Computed values

RPBE on rescaled r²SCAN geometries predicts that a free-standing 0.72 nm thick (110) film of ScAl (Pm-3m) (3 atomic layers, 300 K, current along [1-10]) (remark: not checked against measurements) has a ballistic conductance per width (Fermi level shifted by -0.2 eV) of 5.59 G₀/nm, a ballistic conductance per width (Fermi level shifted by -0.1 eV) of 5.83 G₀/nm, a ballistic conductance per width (Fermi level shifted by +0.1 eV) of 5.12 G₀/nm and a ballistic conductance per width (Fermi level shifted by +0.2 eV) of 5.16 G₀/nm.

DFT-r2SCAN predicts that an O atom (bonded to 3 In and 1 Zn; 3.00 Å from the defect) at an O vacancy (charge 0; the missing O was bonded to 3 In and 2 Zn; nearest metals In at 1.5 Å, In at 2.3 Å, In at 2.4 Å, Zn at 2.4 Å and Zn at 2.5 Å) in amorphous indium gallium zinc oxide with an atomic ratio of In:Ga:Zn = 4:1:1 (remark: such values missed their lab check; a learned potential made the glass) has a quadrupole coupling C_Q of ¹⁷O of -1.69 MHz and a field-gradient asymmetry η of 0.80.

r²SCAN-D4//ωB97X-D3(BJ) gives the gas-phase ligand exchange SnCl2 + SiH2I2 → SnClI + SiH2ClI (remark: not checked against measurements) a reaction enthalpy at 298 K of -27.4 kJ/mol.

HSE06 (partly with r²SCAN force constants) + T-matrix and Boltzmann transport predicts that interstitial Ni in bixbyite In2O3 (Ia-3) (charge +4, no free-carrier scattering, 1e20 defects/cm³, 300 K, relaxation-time approximation) (remark: the same calculation in r2SCAN missed its lab check on dopants that give free carriers; the defect's scattering is probably a little low) has a phonon frequency (below which 50% of the heat is carried) of 1.2 THz and a phonon mean free path (below which 50% of the heat is carried) of 150 nm.

optB88-vdW//rev-vdW-DF2 gives SiH3SiH2SiH2 adsorbed on Si-terminated MnP-type RhSi(011) (axes b < a < c) precovered with 4.4 PF3 per nm² (1.58 nm² cell) (remark: the same calculation in rev-vdW-DF2 missed its lab check on clean surfaces) a formation energy (against SiH4(g) and H2(g)) of -0.37 eV and a change in adsorption energy from the clean surface (positive if weaker) of 1.16 eV.

DFT-r2SCAN gives iron monoaluminide (Pm3̄m, #221) (in tension along [110], other stresses relaxed) (remark: not checked against measurements; a lower, probably false magnetic state was set aside; run without spin, though a magnetic state lies lower at the highest stress; approximate; only a few wavevectors were tested) a true stress at the first instability (by a soft phonon) of 19.4 GPa and an engineering tensile strain at the first instability of 7.1 %.

optB88-vdW//rev-vdW-DF2 predicts that the surface reaction SiH₄_ad → SiH₃_ad + H_ad on Si-terminated MoSi₂(112) (tetragonal phase) in the presence of 6.5 coadsorbed Br per nm² (1.24 nm² cell) (remark: not checked against measurements; the surface itself rearranges; the layer rearranges into a higher form than its reference, and a lower one may exist; the layer has a lower arrangement that the search missed) has a reaction energy (each species adsorbed separately) of 0.08 eV.

PBEsol (partly with r²SCAN force constants) + T-matrix and Boltzmann transport gives In replacing Zn (InZn) in zinc(II) selenide (charge +1, no free-carrier scattering, 1e20 defects/cm³) (remark: the same calculation in r2SCAN missed its lab check on dopants that give free carriers) a lattice thermal conductivity at 300 K (with only the defect's mass change) of 16.5 W/(m K).

r²SCAN+rVV10 predicts that the reaction O-Mn(iPr-amd)* + NH3 → O-Mn(NH2)* + HiPr-amd (co-reactant's ligand exchange; following O-H* + Mn(iPr-amd)2 → O-Mn(iPr-amd)* + HiPr-amd; the grafted Mn is bonded to one O and one OH of the surface; iPr-amd = N,N'-diisopropylacetamidinato) on alpha-cristobalite SiO₂ (101) surface, single silanol coverage 4.9 /nm² (1.63 nm² cell) (remark: this method missed its lab check on barriers; a barrierless path may exist) has an activation barrier (from the adsorbed state) of 0.90 eV, a transition-state energy (relative to the separated reactants) of 0.03 eV and a reverse barrier (from the adsorbed products) of 0.03 eV.

r²SCAN on r²SCAN+rVV10 geometries gives intact adsorbed GaEt3 on clean (110) surface of GaAs (coverage 0.74 per nm²) (remark: at best metastable, as a reacted form is lower) a shift of the vacuum level by the adsorbate (relative to the adsorbate-free surface) of -0.21 eV.

DFT-HSE06 gives V_O–H complex near the a-Al₂O₃/a-InGaZn₄O₇ interface (0.4 Å into the amorphous Al2O3 from interface 2) (remark: one site in one model; the defect moves or rebonds away from this site; the passivant doesn't stay bonded at the defect; includes a wider rearrangement of the stack; not checked against measurements) a binding energy (positive if bound) relative to a free H atom (charge +1 before and after) of 2.83 eV.

PBEsol on HSE06 geometries predicts that Os on Zr's site in monoclinic ZrO2 (P21/c) (charge -3, spin 1/2, about C1 symmetry, nucleus: Zr with 7 O at 2.10 to 2.25 Å, 2.9 Å from the atom with the most spin) (remark: hardly checked against measurements for such a metal; this charge is never the stable one; the isotropic part is numerically unsure by about 3 MHz; the isotropic part lacks core polarization) has an isotropic ⁹¹Zr hyperfine coupling a of -1.88 MHz.

HSE06 on r²SCAN geometries gives an extra Zr atom in amorphous Si3N4 (charge +2, Fermi level at mid-gap, mean over cells' lowest sites) (remark: not checked against measurements; a learned potential made the glass; the guest binds to a flaw of the glass in some cells) a solution energy (against a free Zr atom) of -5.72 eV.

PBEsol on r²SCAN geometries gives the recoil ejection of Al from the surface of reconstructed amorphous Al₂O₃ with F (kick along the outward normal to the Al atom, which has 3 Al-O and 1 Al-F bonds to the surface and lies 2.74 Å below the highest atom, 1.11 nm² cell at 0 K) (remark: not checked against measurements; a learned potential made the glass) a frozen-atom removal energy (to take neutral Al far away with every atom frozen) of 17.05 eV.

PBEsol on HSE06 geometries gives Ti replacing Hf (TiHf) in o-hafnia (Pca2₁, #29) (charge -1, spin 1/2, about C1 symmetry, nucleus: Hf with 7 O at 2.05 to 2.27 Å, 3.54 Å from the atom with the most spin) (remark: the electron may be partly the host's own) a net spin on the atom (in its Voronoi cell) of 0.001 electrons.

DLPNO-CCSD(T)/CBS//B3LYP-D4 plus ωB97M-V/SMD solvation predicts that Si–Si bond oxidation in SiH₂(SiH₃)-SiH₃ (Si cluster model) by aqueous HO₂⁻ (2 further explicit waters, etchant at 1 mol/L, an alternative to the lowest path found, multistep oxidation) (remark: this method missed its lab check) has a Gibbs energy barrier at 25 °C (largest rise from the reactants or any minimum reached first) of 50.8 kJ/mol.

r²SCAN on r²SCAN+rVV10 geometries predicts that a surface Zn atom (bonded to 2 F and O, and to O of the adsorbate; 0.2 Å below the adsorbate-free surface's top heavy atom) beside intact adsorbed iPrOH on fluorinated wurtzite ZnO(10-10), with 11.9 F per nm² (coverage 0.75 per nm²) (remark: the surface is metastable, as it has a lower form; a bond of the surface opens) has a Bader charge of Zn (ground state) of 1.42 e and a Bader charge of Zn (with the core hole, counting its charge) of 2.02 e.

r²SCAN on HSE06 geometries gives a pair made of Ca replacing Ga and Al replacing Ga (CaGa–AlGa) in monoclinic gallium(III) oxide (charge +1, spin 1, on the Ga site with 6 O at a mean 2.00 Å and the Ga site with 6 O at a mean 2.00 Å, about C1 symmetry, nucleus: O with 1 Ga at 1.92 Å, 1 Al at 1.96 Å and 1 Ca at 2.31 Å, 3.71 Å from the atom with the most spin) a quadrupole coupling eQVzz/h of ¹⁷O of -11.1 MHz and a net spin on the atom (in its Voronoi cell) of 0.696 electrons.

DFT-r2SCAN predicts that a Zn atom (bonded to 3 O and 1 H; to 4 O without the defect; 1.71 Å from the defect) (the higher in shift of 2 such) at an O vacancy holding two H (charge 0; as two H on metals; the missing O was bonded to 1 Ga and 3 Zn; nearest metals Ga at 1.8 Å, Zn at 2.0 Å, Zn at 2.7 Å, Zn at 2.8 Å and Zn at 3.1 Å) in amorphous Ga-Zn oxide (Ga:Zn = 1:5) (remark: not checked against measurements; a learned potential made the glass; with the core hole its sign may differ) has an initial-state Zn 1s binding-energy shift (relative to its element's mean in the defect-free film) of 0.62 eV and an initial-state Zn 1s binding-energy shift (relative to the same atom without the defect) of 0.74 eV.

B3LYP-D4/C-PCM with no outer waters gives the uncharged aqueous species [Ba(HPO₄)(H₂O)₇] (distorted dodecahedral, singlet, ligand bound by 1 phosphoryl O, protonated at phosphoryl O; ligand, in any protonation state: phosphate) a O-H bond length of the most positive H of 0.970 Å, a zero-point energy of 496.0 kJ/mol and a coordination number of Ba of 8.

TASK on r²SCAN geometries predicts that Ge-doped AlAs (F-43m, 6.25% of Al sites substituted, 1.4×10²¹ cm⁻³) (periodic array of neutral dopants, at the undoped r2SCAN lattice, no spin-orbit coupling) (remark: not checked against measurements) has a computed mean energy of the majority-spin impurity band in the gap (above the valence band edge) of 1.98 eV, a computed bottom of the majority-spin impurity band in the gap (above the valence band edge) of 1.74 eV, a computed top of the majority-spin impurity band in the gap (above the valence band edge) of 2.08 eV, a filling of the majority-spin impurity band in the gap of 98 %, a share on Ge of the majority-spin impurity band in the gap of 31 % and a share on Ge's neighbors of the majority-spin impurity band in the gap of 47 %.

DFT-r2SCAN gives a Zn atom (bonded to 4 O; 3.76 Å from the defect) at an O vacancy (charge 0; the missing O was bonded to 1 Ga and 2 Zn; nearest metals Ga at 1.5 Å, Zn at 1.6 Å, Zn at 1.8 Å, Zn at 2.9 Å and Zn at 3.8 Å) in Ga-Zn-O in the amorphous phase (Ga:Zn at. ratio 1:1) (remark: not checked against measurements; a learned potential made the glass; with the core hole its sign may differ) an initial-state Zn 1s binding-energy shift (relative to its element's mean in the defect-free film) of -0.23 eV and an initial-state Zn 1s binding-energy shift (relative to the same atom without the defect) of -0.05 eV.

RPBE on r²SCAN geometries predicts that interstitial Zr in amorphous W₆₄B₂₀N₁₆ (relaxed from the largest voids, mean over sites) (remark: the same calculation in r2SCAN missed its lab check; a learned potential made the glass; other atoms move most in some hops; single hops understate the barrier to diffusion) has a barrier of the easiest single hop of 2.62 eV and a solution energy at the easiest hop's saddle (against bulk Zr) of 2.35 eV.

DFT-r2SCAN predicts that an interstitial S atom (Sᵢ) in titanium trialuminide (I4/mmm, #139) (most stable site, S next to 2 Ti and 4 Al, S taken from S2 gas) (remark: not checked against measurements) has a solution energy (without zero-point energy) of 1.41 eV and a solution energy (with zero-point energy) of 1.45 eV.